DFT results

With PBEsol, we obtain for Zr₆C₂N (P4₂/mnm) a formation enthalpy of -0.9 eV per atom.
With PBEsol, we obtain for Cu4MnTeSe3 (Cm) a formation enthalpy of -0.2 eV per atom.
With LDA, we obtain for ordered MgS₀.₂Se₀.₈ (I-4) a formation enthalpy of -1.3 eV per atom.
Calculations on Zr8N2O3 (C2/m) with MACE-MPA-0 (machine-learned potential) yield a formation enthalpy of -1.8 eV per atom.